Calculated properties

FeNi6Ga (P4/mmm) by r²SCAN => elastic stiffness constant C11 287 GPa, elastic stiffness constant C12 162 GPa, elastic stiffness constant C13 169 GPa, elastic stiffness constant C33 283 GPa, elastic stiffness constant C44 142 GPa, elastic stiffness constant C66 140 GPa